Crystal, Space group, Functional, Remark, net magnetization [μB per atom]
Mn2SnBi2, Ibam, r2SCAN, -, 1.49
Fe2ZrSiB, Cmcm, r2SCAN, -, 0.00
Ga2Ni3Sr, P6/mmm, r2SCAN, -, 0.00
CrTlCs2F6, Fm-3m, r2SCAN+U, the magnetic order is undecided, 0.00
thallium(I) arsenate, I-43m, r2SCAN, -, 0.00
Ti3MgC2, P63/mmc, r2SCAN, -, 0.00
AlZrIr2, P63/mmc, PBE, -, 0.00
Rb2SrSe2O8, R-3m, r2SCAN, -, 0.00